RPBE//r2SCAN+rVV10 gives the ligand transfer F* + SiCl3(CH3) → Cl* + SiFCl2(CH3), which hands Cl to a top Si atom (originally bonded to 3 O and 1 F) on SiO2(101) (α-cristobalite) with 4.9 F nm⁻² (lateral cell area of 1.63 nm²) (remark: r2SCAN+rVV10 missed its lab check on barriers) an activation energy from the adsorbed state of 2.26 eV, a transition-state energy relative to the separated reactants of 2.49 eV, a reverse activation energy from the adsorbed products of 2.25 eV and a largest cumulative energy rise from any state to a later one on the reaction and desorption pathway of 2.49 eV.
HSE06-D3(BJ)//r2SCAN+rVV10 predicts that the reaction Si-H* + SiH3(NiPr2) → Si-SiH3* + HNiPr2 (ligand exchange on a hydrogen-ended surface) on H-terminated Si(111) (one H per surface Si atom) (periodic cell with a 1.15 nm² cross section) (remark: not checked against measurements; a lower path may exist) has an activation energy from the adsorbed state of 0.97 eV, a transition-state energy relative to the separated reactants of 0.42 eV, a reverse activation energy relative to the adsorbed products of 0.97 eV and an overall barrier Eb (biggest climb from any state to a downstream state, up to and including desorption) of 0.97 eV.